When the (11-20) surface of GeSi5 (space group P3m1) (5.8 Å film, hydrogen-capped) is calculated with PBEsol, the ionization potential is 4.78 eV.